Calculated properties

[r2SCAN] K3NaTe2O6 (P-3): effective mass of electrons = 1.18 m0
[PBEsol] O10 Ta3 V1 (Amm2, no. 38), ε_biax = -1.6% in the (001) plane (remark: doubtful): effective mass of electrons = 1.45 m0
[PBEsol+D3] As6 Ga5 In1 (R3, no. 146) (remark: doubtful: the gap is so narrow that the bands may be inverted): effective mass of electrons = 0.02 m0
[r2SCAN+rVV10] ferroelectric orthorhombic zirconium dioxide, (001) in-plane biaxial strain of -3%, no out-of-plane cell relaxation: effective mass of electrons = 1.08 m0
[LDA] Ag2 Cl3 K1 (Immm, no. 71): effective mass of electrons = 0.30 m0
[LDA] GeSiO4 (Cmmm), +2% biaxial strain in the (001) plane, other dimensions held: effective mass of electrons = 0.36 m0
[PBE] SnGeSi4N8 (Pm): effective mass of electrons = 0.42 m0
[PBE] Li1 Na1 O6 Ta2 (R3, no. 146), ε_biax = -2% in the (10-10) plane (remark: doubtful): effective mass of electrons = 0.78 m0
[SCAN] Cd1 S1 Se1 Zn1 (Cm, no. 8), ε_biax = +3% in the (010) plane: effective mass of electrons = 0.12 m0
[r2SCAN] Cs1 F2 Na1 (R-3m, no. 166), ε_biax = +0.5% in the (0001) plane: effective mass of electrons = 0.45 m0
[revPBE+D3(BJ)] S8 Si3 Sn1 (C2, no. 5), +5.4% shear deformation between [010] and [001] (remark: doubtful: it relaxed to a cell whose proportions differ from the given one's by over 8%): effective mass of electrons = 0.40 m0
[PBEsol] Ga1 N2 Sc1 (R-3m, no. 166): effective mass of electrons = 0.49 m0
[PBE+D4] C2 Li1 Na1 (Imm2, no. 44), (010) in-plane biaxial strain of +3%, no out-of-plane cell relaxation: effective mass of electrons = 1.14 m0
[PBE] C2 Si1 Zr1 (P6_3mc, no. 186): effective mass of electrons = 0.49 m0
[PBE] TaNbO5 (P2/m), +2.25% biaxial strain in the (001) plane: effective mass of electrons = 1.26 m0
[AM05] cubic AlBiO3: effective mass of electrons = 0.19 m0
[PBE] Ge1 N2 Sn1 (Ima2, no. 46), ε_biax = -1.5% in the (010) plane: effective mass of electrons = 0.28 m0
[r2SCAN] SnO (tin monoxide), isolated sheet, uniaxial strain εxx = -3%, x ∥ shortest lattice vector (remark: doubtful): effective mass of electrons = 1.02 m0
[revTPSS] Na3SbO4 (sodium orthoantimonate) (I-43m, no. 217): effective mass of electrons = 0.38 m0
[PBEsol+D3(BJ)] Al2 Se4 Sr1 (Cccm, no. 66): effective mass of electrons = 0.21 m0
[r2SCAN] Na2 S4 Si1 Sr1 (P-42c, no. 112): effective mass of electrons = 0.50 m0
[PBE] NaBaZrBiO6 (F-43m), +1.2% biaxial strain in the (001) plane (remark: doubtful): effective mass of electrons = 0.34 m0
[PBEsol] beta-Ge3N4 (P63/m), +2.4% biaxial strain in the (0001) plane, other dimensions held: effective mass of electrons = 0.21 m0
[LDA] Cl2 I1 Na1 (R-3m, no. 166): effective mass of electrons = 0.71 m0